[PBEsol+DMFT] TbNbSi (P4/nmm): largest long-lived d-shell local moment in the paramagnetic state = 0.068 μ_B, maximum instantaneous local moment of a d shell = 1.725 μ_B, mass enhancement m*/m = 1.034
[PBEsol+DMFT] nickel palladium oxide NiPd2O4 (Cmmm, No. 65): largest long-lived d-shell local moment in the paramagnetic state = 1.314 μ_B, maximum instantaneous local moment of a d shell = 1.584 μ_B, mass enhancement m*/m = 3.414
[PBEsol+DMFT] niobium sulfide Nb2S5 (C2/m, No. 12): largest long-lived d-shell local moment in the paramagnetic state = 0.073 μ_B, maximum instantaneous local moment of a d shell = 1.646 μ_B, mass enhancement m*/m = 1.032
[PBEsol+DMFT] strontium nickel copper silicide SrNiCuSi (R3m, No. 160): largest long-lived d-shell local moment in the paramagnetic state = 0.049 μ_B, maximum instantaneous local moment of a d shell = 0.918 μ_B, mass enhancement m*/m = 1.110
[PBEsol+DMFT] intermetallic Nb2CuSn (P4/mmm, No. 123): largest long-lived d-shell local moment in the paramagnetic state = 0.082 μ_B, maximum instantaneous local moment of a d shell = 1.729 μ_B, mass enhancement m*/m = 1.096
[PBEsol+DMFT] intermetallic MnPd2 (Immm, No. 71) (remark: not the ground state): largest long-lived d-shell local moment in the paramagnetic state = 4.033 μ_B, maximum instantaneous local moment of a d shell = 4.115 μ_B
[PBEsol+DMFT] intermetallic LaRuNi (Imma, No. 74): largest long-lived d-shell local moment in the paramagnetic state = 0.117 μ_B, maximum instantaneous local moment of a d shell = 1.536 μ_B, mass enhancement m*/m = 1.350
[PBEsol+DMFT] intermetallic Ru2Cu (I4/mmm, No. 139): largest long-lived d-shell local moment in the paramagnetic state = 0.134 μ_B, maximum instantaneous local moment of a d shell = 1.593 μ_B, mass enhancement m*/m = 1.220
[PBEsol+DMFT] full-Heusler Co2ScSn: largest long-lived d-shell local moment in the paramagnetic state = 0.493 μ_B, maximum instantaneous local moment of a d shell = 1.434 μ_B, mass enhancement m*/m = 2.056
[PBEsol+DMFT] Ni4Mg2In5Sn (P-42m): largest long-lived d-shell local moment in the paramagnetic state = 0.043 μ_B, maximum instantaneous local moment of a d shell = 0.925 μ_B, mass enhancement m*/m = 1.136
[PBEsol+DMFT] intermetallic Ta2Co (I4/mcm, No. 140), (110) in-plane biaxial strain of +2%, no out-of-plane cell relaxation: largest long-lived d-shell local moment in the paramagnetic state = 0.100 μ_B, maximum instantaneous local moment of a d shell = 1.446 μ_B, mass enhancement m*/m = 1.081
[PBEsol+DMFT] intermetallic Pt7Ni2 (P-31m, No. 162), pressurized to 5 GPa: largest long-lived d-shell local moment in the paramagnetic state = 0.521 μ_B, maximum instantaneous local moment of a d shell = 1.058 μ_B, mass enhancement m*/m = 1.546
[PBEsol+DMFT] FeScF6 (R-3): largest long-lived d-shell local moment in the paramagnetic state = 4.806 μ_B, maximum instantaneous local moment of a d shell = 4.824 μ_B
[PBEsol+DMFT] MgSc2Ru (P4/mmm), on the lattice of MgSc2Zr: largest long-lived d-shell local moment in the paramagnetic state = 0.000 μ_B, maximum instantaneous local moment of a d shell = 1.448 μ_B, mass enhancement m*/m = 1.018
[PBEsol+DMFT] intermetallic Ti2Ta5Mo (I4/mmm, No. 139): largest long-lived d-shell local moment in the paramagnetic state = 0.271 μ_B, maximum instantaneous local moment of a d shell = 1.727 μ_B, mass enhancement m*/m = 1.102
[PBEsol+DMFT] TaVCo2Sb2 (P-4m2): largest long-lived d-shell local moment in the paramagnetic state = 2.028 μ_B, maximum instantaneous local moment of a d shell = 2.623 μ_B
[PBEsol+DMFT] B11 TiAg (P4/nmm): largest long-lived d-shell local moment in the paramagnetic state = 0.074 μ_B, maximum instantaneous local moment of a d shell = 1.674 μ_B, mass enhancement m*/m = 1.132
[PBEsol+DMFT] hafnium titanium boride HfTiB4 (P6/mmm, No. 191), 1/1 SL: largest long-lived d-shell local moment in the paramagnetic state = 0.000 μ_B, maximum instantaneous local moment of a d shell = 1.550 μ_B, mass enhancement m*/m = 1.058
[PBEsol+DMFT] C2NbSi (I4_1/amd, No. 141): largest long-lived d-shell local moment in the paramagnetic state = 0.071 μ_B, maximum instantaneous local moment of a d shell = 1.650 μ_B, mass enhancement m*/m = 1.060
[PBEsol+DMFT] SrRh2P2 (P3221): largest long-lived d-shell local moment in the paramagnetic state = 0.000 μ_B, maximum instantaneous local moment of a d shell = 1.164 μ_B
[PBEsol+DMFT] CuAl2-type NiTa2: largest long-lived d-shell local moment in the paramagnetic state = 0.015 μ_B, maximum instantaneous local moment of a d shell = 1.083 μ_B, mass enhancement m*/m = 1.052
[PBEsol+DMFT] C4Si3V (Cm, No. 8): largest long-lived d-shell local moment in the paramagnetic state = 0.581 μ_B, maximum instantaneous local moment of a d shell = 1.778 μ_B, mass enhancement m*/m = 1.483
[PBEsol+DMFT] CoCs2FS2 (P-3m1, No. 164), +0.75% uniaxial strain parallel to [0001]: largest long-lived d-shell local moment in the paramagnetic state = 0.043 μ_B, maximum instantaneous local moment of a d shell = 1.317 μ_B
[PBEsol+DMFT] Ca2GeRu4Si3Sr2 (I4mm, No. 107): largest long-lived d-shell local moment in the paramagnetic state = 0.000 μ_B, maximum instantaneous local moment of a d shell = 1.381 μ_B, mass enhancement m*/m = 1.061